At the r²SCAN+U level, BaAc2Mn2O7 [I4/mmm, tetragonal] shows a mean Bader basin volume V_Bader of Ba of 21.1 Å3, a mean Bader basin volume V_Bader of Mn of 7.8 Å3, a mean Bader basin volume V_Bader of Ac of 20.8 Å3 and a mean Bader basin volume V_Bader of O of 12.9 Å3.
At the r²SCAN+rVV10 level, Sr2ZnBiAs [P21/m] shows a mean Bader basin volume V_Bader of Sr of 21.7 Å3, a mean Bader basin volume V_Bader of Zn of 22.2 Å3, a mean Bader basin volume V_Bader of Bi of 53.0 Å3 and a mean Bader basin volume V_Bader of As of 39.0 Å3.